Calculated properties

Within RPBE, diffusion of the Ru vacancy along the coincidence interface of RuAl(110) with N-terminated TiN(111) (matched at 13:21 surface cells, rotated by 11.3°, TiN strained by 1.7% and -1.2%) (remark: the same calculation in r2SCAN missed its lab check; an idealized interface) is found to have an energy of the defect at the boundary minus that of the same defect in bulk RuAl of -1.88 eV.

Li diffusion in bulk fcc Rh was studied in DFT-PBEsol (remark: the same calculation in r2SCAN missed its lab check), where its E$_{m}$ of the Li–vacancy complex on Rh sites equals 1.75 eV and its migration barrier of the Li interstitial or interstitialcy equals 1.69 eV.

a vacant O site near the interface of SiO$_{2}$ on both polar faces of Al$_{0.25}$Ga$_{0.75}$N (1.4 Å into the amorphous SiO2 from interface 1, the metal face, (0001), of Al0.25Ga0.75N against SiO2, total charge +1, reaction: H in the O vacancy → the vacancy + H on a nearby anion) was studied in HISS (remark: one path at one site in one model; the products have a lower arrangement; not checked against measurements), where its reverse barrier equals 1.96 eV and its ΔE$_{rxn}$ equals 1.34 eV.

Within PBE0-D3(BJ)/SMD//B3LYP-D4, aqueous H$_{2}$O$_{2}$ oxidation, with HCl participating, of the Ge–Si bond in a cluster mimicking SiGe (GeH$_{2}$(OH)-SiH$_{3}$) (3 extra explicit H2O, preassociated etchant at 1 mol/L, multistep oxidation) (remark: this method missed its lab check) is found to have a G(reactant complex) − G(separated reactants) at 25 °C of 8.3 kJ/mol, a G(INT1) − G(separated reactants) at 25 °C with the bond intact of 63.6 kJ/mol, a Gibbs free energy of the second intermediate (bond cleaved, nothing in its place) relative to the separated reactants at 25 °C of 59.4 kJ/mol, a Gibbs energy of the third transition state relative to the separated reactants (Ge-O forms, O-O breaks and H transfer, 25 °C) of 87.5 kJ/mol and a Gibbs free energy of the product complex relative to the separated reactants at 25 °C of -431.4 kJ/mol.

C on Si's site next to a vacancy of Si in 3C-SiC [F-43m] (3C polytype, charge -1, spin 3/2, about Cs symmetry, nucleus: C with 3 Si at 1.83 Å, 3.38 Å from the atom with the most spin, mean of 2 alike) was studied in r2SCAN on HSE06 geometries (remark: in a test radical the isotropic part was over 25% off the all-electron value), where its carbon-13 contact hyperfine coupling equals 59.2 MHz and its axial component b of the carbon-13 hyperfine tensor (A∥ = a + 2b) equals 16.9 MHz.

the elementary step CH$_{2}$CH(CH)O* + * → CHCH(CH)O* + H* on Ir(100) was studied in harmonic transition-state theory on rev-vdW-DF2 (remark: this method missed its lab check on barriers), where its log₁₀ of the forward rate constant k$_{f}$ (s⁻¹) at 200 °C equals 7.4, its log₁₀ of the forward rate constant k$_{f}$ (s⁻¹) at 300 °C equals 8.5, its log₁₀ of the forward rate constant k$_{f}$ (s⁻¹) at 400 °C equals 9.2 and its lg(k$_{rev}$/s⁻¹) at 300 °C, site-normalised, unit coverages equals 6.5.

SiCl$_{3}$N(C(CH$_{3}$)(NCH$_{3}$))(CH$_{3}$) on NiSi(010) with an Ni/Si-terminated surface, indexed with b < a < c was studied in r2SCAN+rVV10//rev-vdW-DF2 (remark: the same calculation in rev-vdW-DF2 missed its lab check on binding energies; a lower, chelated state may have been missed), where its adsorption Gibbs free energy ΔG$_{ads}$(T, p) at T = 200 °C and p = 10 Pa, harmonic approximation equals -0.42 eV, its adsorption Gibbs free energy ΔG$_{ads}$(T, p) at T = 300 °C and p = 10 Pa, harmonic approximation equals -0.08 eV and its adsorption Gibbs free energy ΔG$_{ads}$(T, p) at T = 400 °C and p = 10 Pa, harmonic approximation equals 0.25 eV.

Within r2SCAN on r2SCAN+rVV10 geometries, an F atom (bonded to Zn of the surface) of reacted ClF3 (split into ClF2 (on O and Zn) and F (on Zn)) on fluorinated wurtzite ZnO(10-10), with 11.9 F per nm² (coverage 0.75 per nm²) (remark: the surface is metastable, as it has a lower form; other products may be lower) is found to have a ground-state Bader charge of F of -0.66 e, a q$_{Bader}$(F) with the core hole (hole charge included) of 0.02 e and a Bader electrons gained by the adsorbate upon core-hole creation (overestimates the charge transfer) of 0.37.

The Ga–vacancy pair (V$_\text{Ge}$–Ga$_\text{Ge}$) in Ge-I (most favourable atomic arrangement for each defect charge) was studied in DFT-HSE06 (remark: the spin is unsure), where its lowest eigenvalue of the elastic dipole tensor in charge state -1, with the Fermi level at the VBM (positive for lattice expansion) equals -7.4 eV, its intermediate principal value of the elastic dipole tensor (positive = expansive) for charge state -1, Fermi level at the VBM equals -4.1 eV and its highest principal component of the elastic dipole tensor, P$_{max}$ (charge state -1, Fermi level at the valence band maximum, positive for expansion of the host) equals -4.1 eV.

Within DD-PBE0 on HSE06 geometries, Pt replacing In (Pt$_\text{In}$) in zinc-blende InP [#216] (charge +1, spin 1, about Cs symmetry, nucleus: Pt with 4 P at 2.32 to 2.36 Å, part of the defect and with the most spin) (remark: transition-metal guests' couplings missed their lab check; the ground state is unsure; the orbital term is left out, and may be large) is found to have a b(¹⁹⁵Pt) (A$_{∥}$ = a$_{iso}$ + 2b) of -84.5 MHz.

W on Hf's site in HfO2 [Pca21] (charge +1, spin 1/2, about C1 symmetry, nucleus: Hf with 7 O at 2.03 to 2.26 Å, 3.48 Å from the atom with the most spin) was studied in PBEsol on HSE06 geometries (remark: the electron may be partly the host's own), where its spin-up minus spin-down electron count in the atom's Voronoi cell equals 0.004 electrons.

An N atom (in C12H35HfN4; bonded to 2 C and Hf) of reacted Hf(NEtMe)4 (turned into C12H35HfN4 (with H3 from the slab, on O)) on TiN(111), with a full layer of O in the places of the next N, and H on one O in three (coverage 0.62 per nm²) was studied in r2SCAN ΔSCF on r2SCAN+rVV10 geometries (remark: not checked against measurements; an idealized termination; other products may be lower; the hole is probably overscreened in this small cell; a charge-transfer final state, so the main line may lie higher), where its core-level N 1s binding-energy shift (relative to N bonded to 2 C and Hf in gaseous Hf(NEtMe)4, after adding the adsorbate-free surface's work function) equals 0.31 eV and its final-state (screening) part of the N 1s shift (relative to N bonded to 2 C and Hf in gaseous Hf(NEtMe)4, after adding the adsorbate-free surface's work function) equals -1.33 eV.

Within binary-encounter-Bethe (BEB) theory on Hartree-Fock orbitals with an ωB97M-V threshold, gaseous ScCp2Br (name: bromobis(cyclopentadienyl)scandium) (remark: not checked against measurements) is found to have a peak electron-impact total ionization cross section (TICS) of 28.4 Å² and an electron energy at which the ionization cross section peaks of 71 eV.

a single Sb adatom on bare GaN(10-10) was studied in r2SCAN+rVV10 (remark: not checked against measurements), where its adatom binding energy relative to the free atom (negative = bound) equals -2.364 eV.

the first intermediate in the aqueous cleavage of the Si-N bond of Si(CH3)(NH2)2-NHSiH3 (a cluster model of SiCN) by HF with HCl (3 further explicit waters, etchant at 1 mol/L, its parts already together, associative path; at this point: adduct) was studied in ωB97M-V/SMD//B3LYP-D4, where its Wiberg bond order between the central Si and the leaving N equals 0.83, its central Si atomic charge (IAO) equals 1.73 e, its IAO charge q(N) of the leaving atom equals -1.16 e and its Wiberg bond order of the new Si–F bond equals 0.47.

Nb/RuAl(110) (single adatom, bare surface) was studied in rev-vdW-DF2 (remark: the same calculation in r2SCAN+rVV10 missed its lab check on metal adatoms), where its adatom binding energy relative to the free atom (negative = bound) equals -6.871 eV.

Within r2SCAN ΔSCF on r2SCAN+rVV10 geometries, a C atom (bonded to O and Co; one of 2 alike) of intact adsorbed CoCp(CO)2 on clean (101) face of TiO$_{2}$ in the anatase structure (coverage = 0.86/nm2) (remark: not checked against measurements) is found to have an initial-state part of the C 1s shift (relative to C bonded to O and Co in gaseous CoCp(CO)2) of 0.86 eV.

gaseous CoHCl2 (name: dichlorohydridocobalt) was studied in binary-encounter-Bethe (BEB) theory on G0W0 levels//ωB97X-D3(BJ) (remark: not checked against measurements), where its Maxwellian electron-impact ionization rate coefficient at T$_{e}$ = 2 eV equals 1.7e-16 m³/s, its Maxwellian electron-impact ionization rate coefficient at T$_{e}$ = 3 eV equals 1.7e-15 m³/s, its Maxwellian electron-impact ionization rate coefficient at T$_{e}$ = 5 eV equals 1.2e-14 m³/s and its Maxwellian electron-impact ionization rate coefficient at T$_{e}$ = 10 eV equals 6.7e-14 m³/s.

Within r2SCAN+rVV10, the reaction AlCl3(THF)* + THF(g) → AlCl3(THF)2* at a top Al atom (originally bonded to 3 O) on adsorbate-free α-Al$_{2}$O$_{3}$(0001) (surface area of 1.37 nm² per cell) (remark: not checked against measurements; a state may be metastable; crowded by its periodic images) is found to have a ΔE$_{rxn}$ for the ligand-uptake step of -0.94 eV.

Within r2SCAN+rVV10, an N atom (in C7H14HfN3; bonded to 2 C and Hf; accepting an H bond from O) of the adsorbed product of the step O-Hf(C5H5)(NMe2)2* + N2H4 → O-Hf(C5H5)(NMe2)(NHNH2)* + HNMe2 (earlier: HfCp(NMe2)3 binds at O-H and loses NMe2 as HNMe2) on α-cristobalite SiO$_{2}$(101) surface with 4.9 single silanol groups per nm² (coverage = 0.61/nm2) (remark: the product may have lower forms) is found to have a N-C bond distance of 1.46 angstrom, a N-Hf bond distance of 2.09 angstrom, a H···acceptor distance of the hydrogen bond accepted from O of 1.90 angstrom and a vertical distance above the highest heavy atom of the adsorbate-free surface of 2.1 angstrom.

the elementary step Ta(NH)I$_{3}$* → TaNI$_{3}$* + H* on the N-terminated (10$\bar{1}$1) surface of ε-phase TaN was studied in r2SCAN+rVV10//rev-vdW-DF2 (remark: the same calculation in rev-vdW-DF2 missed its lab check; a pose with a barely broken bond is lower; further bonds break past the saddle), where its energy barrier for the surface reaction from the adsorbed initial state equals 1.14 eV.

Within DFT-r2SCAN, Ge on C's site next to interstitial C in C [Fd-3m] (charge -2, Cs symmetry, further mode above the host's phonon bands: the 2nd highest of 3 calculated, largest on a C with 4 C as neighbours) (remark: the defect has a further local mode, which wasn't calculated) is found to have a harmonic frequency ω of 1429 cm^-1.

Within r2SCAN with half a core hole, an O atom (of a hydroxyl; neighbours Ga at 1.91 Å (which has 4 O), Ga at 2.05 Å (6 O), Ga at 2.30 Å (6 O); H at 0.976 Å; 0.98 Å from the defect) at interstitial H (charge +1; as a hydroxyl; nearest metals Ga at 2.3 Å, Ga at 2.4 Å, Ga at 2.7 Å, Ga at 2.7 Å and Ga at 3.0 Å) in a-Ga$_{2}$O$_{3}$ (remark: such values missed their lab check; a learned potential made the glass) is found to have an O K-edge XANES onset shift (same atom, with defect minus without) of 1.93 eV and an E$_{centroid}$(with defect) − E$_{centroid}$(without defect) for the same atom's O K-edge absorption of 0.80 eV.

Within r2SCAN+rVV10, BCl$_{3}$ on H-covered Co(0001) (θ_H = 1 ML, fcc hollows) (not dissociated, surface concentration 1.19E14 cm-2) (remark: not checked against measurements) is found to have an adsorption energy (negative if bound) of -0.40 eV.